Formula	Symmetry	Case	Theory	Remark	Result	expt.
In-Ga-Zn oxide (amorphous, 1:2:1 metal atomic ratio)	-	In atom (bonded to 5 O; 3.45 Å from the defect) at an O vacancy holding one H (charge +1; as H on metal; the missing O was bonded to 1 In, 2 Ga and 1 Zn; nearest metals Zn at 1.9 Å, In at 2.0 Å, Ga at 2.4 Å, Ga at 2.9 Å and Ga at 3.2 Å)	DFT (r2SCAN)	such values missed their lab check, which had only other elements; a learned potential made the glass; includes a lasting rearrangement of the glass	¹¹⁵In NMR quadrupolar coupling parameter C_Q 266 MHz; EFG tensor asymmetry 0.89	-
phi-AgIn2	I4/mcm	-	DFT (r2SCAN)	-	lattice parameter a 6.9029 Å; c 5.6418 Å	a = 6.883, c = 5.615 Å (CuAl2 type)
amorphous form of Ga2O3	-	Ga atom (bonded to 5 O at 1.87 to 2.04 Å), defect-free, quenched sample 4	LAK on r²SCAN geometries	such values missed their lab check; a learned potential made the glass	C_Q (e²qQ/h) of ⁷¹Ga 8.3 MHz	-
antipolar orthorhombic Pbca Hf0.5Zr0.5O2 with a calcium cation fraction of 3.12% and a compensating oxygen-vacancy concentration of 1.56% of O sites	-	clamped to the polar phase's (111) plane at +1% biaxial strain, in its own lowest orientation, one quasi-random Zr16Hf15CaO63 cell	HSE06 on r²SCAN+rVV10 geometries	not checked against measurements	theoretical VBM–CBM gap (counting any defect levels) 5.42 eV	-
P42/nmc tetragonal Hf0.5Zr0.5O2 containing 6.25% silicon on the metal sites	-	clamped to the polar phase's (111) plane at +3% biaxial strain, in its own lowest orientation, one quasi-random Hf15Zr15Si2O64 cell	DFT (r2SCAN)	the same calculation in r2SCAN+rVV10 missed its lab check; the tetragonal cell is distorted, and is tetragonal only on average	energy relative to the monoclinic film -23.7 meV per formula unit	-
Rh/Si(100)-p(2×2) (single adatom, clean surface with buckled dimers)	-	including any reaction with the surface	r²SCAN+rVV10	this method missed its lab check; an atom lies within the surface; it reacts with the surface, and a lower structure may well be missing	binding energy relative to the free atom (positive = bound) 5.32 eV	-
AlF3 in amorphous form	-	top Al atom (originally bonded to 5 F) carrying 2 acac (the surface has 2 F fewer), 1.39 nm² cell	r²SCAN+rVV10	crowded by its periodic images; one site of one small amorphous model	QTAIM charge of the Al atom 2.62 e; Q_Bader(ligands, total) -1.66 e; outward relaxation of the Al atom 0.15 Å; shortest Al–surface bond length 1.77 Å; number of bonds anchoring the aluminum atom to the surface that remain 2	-
second transition state in the aqueous cleavage of the Si-O bond of Si(OH)3-OH by H3PO4 with H3O⁺	-	3 further explicit waters, etchant at 1 mol/L, its parts already together, associative path; at this point: Si-O breaks	B3LYP-D4/C-PCM	-	r(Si–O_leaving) 2.221 Å; magnitude of the imaginary frequency ν‡ 99 1/cm	-
bixbyite indium(III) oxide	-	Cu_In defect, on the In site with 6 O neighbours at a mean 2.18 Å, net spin 2 μB at charge 0 and 1 μB at charge -1, in a metastable form at charge -1	DD-r²SCAN	the host also self-traps holes; such barriers missed their lab check, and real ones can be far lower	Marcus activation energy for hole capture by the defect in charge state -1 0.37 eV	-
amorphous InGaZnO4	-	O atom (of a hydroxyl; neighbours Ga at 2.02 Å (which has 5 O), Ga at 2.08 Å (4 O), Zn at 2.10 Å (5 O); H at 0.971 Å; 0.97 Å from the defect) at an O vacancy holding two H (charge +2; as one H on metal and a hydroxyl; the missing O was bonded to 1 In and 2 Ga; nearest metals Ga at 1.9 Å, Ga at 2.1 Å, In at 2.3 Å, Zn at 2.9 Å and Zn at 3.1 Å)	DFT (r2SCAN)	such values missed their lab check; a learned potential made the glass; includes a lasting rearrangement of the glass	¹⁷O quadrupole coupling constant (C_Q) -6.02 MHz; EFG tensor asymmetry 0.29	-
lone Co adatom on stepped Rh(111) at the B step (triangular microfacet)	-	-	transition-state theory on r²SCAN+rVV10 with PBEsol's prefactor	this method missed its lab check on barriers; the slab's magnetism may be an artefact	hop frequency per pathway on the terrace at 25 °C 3.8e+09 s⁻¹; hop frequency per pathway on the terrace at 100 °C 1.4e+10 s⁻¹; hop frequency per pathway on the terrace at 250 °C 6.7e+10 s⁻¹	-
gaseous thiophene	-	-	ωB97X-D3(BJ)	-	minimum Hirshfeld group charge q(CH) -0.03 e; most positive CH group charge (Hirshfeld) -0.02 e; Hirshfeld atomic charge of S 0.11 e	-
SiGe (F-43m) with Ga replacing 0.926% of the Si atoms (2.2×10²⁰ cm⁻³)	-	ordered alloy, periodic array of neutral dopants, at the undoped r2SCAN lattice, site symmetry -43m	DFT (r2SCAN)	not checked against measurements	interatomic distance from Ga averaged over its first nearest neighbors (1NN) 2.417 Å; Ga offset from the regular lattice position 0.00 Å; average bond length of the replaced host atom before doping 2.402 Å	-
a Si vacancy near the interface of SiO2 on Si(001) (model 3)	-	4.8 Å into the Si from interface 2, at a site bonded to 4 Si	hybrid DFT (HSE06)	one site in one model; a nearby site is lower; a lower state of another sort isn't counted; the defect moves or rebonds away from this site; this method missed its lab check; includes rebonding	vertical CTL (0 → -1) referenced to the Si VBM 1.12 eV; Franck-Condon relaxation energy in charge state -1 after the vertical transition from 0 0.64 eV; vertical CTL (-1 → 0) referenced to the Si VBM 0.55 eV; configuration coordinate displacement ΔQ for the 0/-1 transition 10.0 amu^½ Å	-
orthorhombic Pca2₁ ZrO2	-	clamped to the polar phase's (111) plane at +2% biaxial strain, in its own lowest orientation	r²SCAN+rVV10	-	effective coordination number of zirconium 6.6; mean bond length around Zr 2.155 Å; effective coordination number of oxygen 3.4; mean bond length around O 2.154 Å	-
In-Ga-Zn oxide (amorphous, 10:1:1 metal atomic ratio)	-	O atom (bonded to 3 In; 1.75 Å from the defect) at an O vacancy (charge +2; the missing O was bonded to 3 In; nearest metals In at 1.7 Å, In at 2.3 Å, In at 2.4 Å, In at 3.1 Å and In at 3.3 Å)	DFT (r2SCAN)	not checked against measurements; a learned potential made the glass; includes a lasting rearrangement of the glass; without the cell's charged background, about 0.2 eV higher per unit of positive charge; with the core hole its sign may differ	initial-state O 1s core-level shift (CLS) from the mean O binding energy in the defect-free film -0.01 eV; defect-induced initial-state shift in the O 1s binding energy of the same atom 0.38 eV	-
silicon carbide	P6_3mc	substitutional Ga on the Si site at the Si-core 30° Shockley partial in the basal plane, 4H polytype, Burgers vector 1/3⟨1-100⟩, line along ⟨11-20⟩, glide plane (0001), core structure: glide set, with its core atoms paired along the line, one defect per 12.3 Å of line	HSE06 on r²SCAN geometries	the same calculation in r2SCAN missed its lab check in Si	segregation energy to the dislocation with EF at VBM + 0.72 eV, sign chosen so that positive means attraction 1.85 eV; segregation energy to the dislocation with EF at VBM + 2.96 eV, sign chosen so that positive means attraction 0.32 eV	-
reaction [SnF2(OH)2(H2O)2](aq) ⇌ [SnF2(OH)3(H2O)]⁻(aq) + H⁺(aq)	-	-	DLPNO-CCSD(T)/CBS//B3LYP-D4 plus ωB97M-V/SMD solvation with no outer waters and a literature proton hydration energy	the same calculation in ωB97M-V/SMD missed its lab check; the method's mean absolute error on like measurements is 4.4 log units	acidity constant pK_a at 25 °C 3.3	-
In-Ga-Zn oxide (amorphous, 1:3:2 metal atomic ratio)	-	H atom (neighbours Zn at 1.87 Å (which has 3 O), In at 1.95 Å (5 O); nearest O at 2.68 and 2.70 Å) at interstitial H (charge -1; as H on metal; nearest metals Zn at 1.9 Å, In at 1.9 Å, Ga at 2.6 Å, In at 2.8 Å and Zn at 2.8 Å)	LAK on r²SCAN geometries	such values missed their lab check, which had only other elements; a learned potential made the glass; usually not the lowest form at this charge; includes a lasting rearrangement of the glass	²H QCC (C_Q) 0.039 MHz; EFG tensor asymmetry 0.03	-
gas-phase dissociative electron attachment e⁻ + SiH2(OEt) → SiH2 + OEt⁻	-	-	ωB97M-V//ωB97X-D3(BJ)	not checked against measurements	thermodynamic threshold energy at 0 K 2.00 eV	-
N_O in amorphous In-Zn oxide (In:Zn = 5:1)	-	at an O site originally bonded to In at 2.08 Å, In at 2.13 Å, In at 2.17 Å, In at 2.27 Å	HSE06 (relaxed in HSE06)	a learned potential made the glass; not checked against measurements, and a related check on crystals missed; one site in one model	donor ionization energy (+/0) 0.42 eV; (0/-) level's depth below the conduction band minimum 0.77 eV; (+/-) level relative to the valence band maximum 1.23 eV; (+/0) level relative to the valence band maximum 1.41 eV; acceptor ionization energy (0/-) 1.05 eV	-
beta-silicon nitride	P6_3/m	Re_Si defect, net spin 1 μB at charge 0 and 0 μB at charge -1	DFT (r2SCAN)	from an extrapolated curve; such barriers missed their lab check, and real ones can be far lower	classical h⁺ capture barrier (CCD curve crossing, q_initial = -1) 2.12 eV	-
the gas-phase ion-pair formation e⁻ + Mo(CO)4(NMe3) → Mo(CO)3(NMe3)⁻ + CO⁺ + e⁻	-	-	PBE0-D3(BJ)//ωB97X-D3(BJ)	not checked against measurements	thermodynamic threshold energy at 0 K 14.90 eV	-
pristine TiN (100) facet	-	N atom (bonded to 2 C and Si, and to Ti of the surface) of intact adsorbed SiMe3(NMe2), coverage 0.86 per nm²	RPBE ΔSCF on r²SCAN+rVV10 geometries	its lab check passed, but had no case like this; the hole is probably overscreened in this small cell	nitrogen 1s electron binding energy below the Fermi level after calibration against a single experimental peak 400.49 eV; XPS chemical shift of N 1s from the substrate component 3.27 eV	-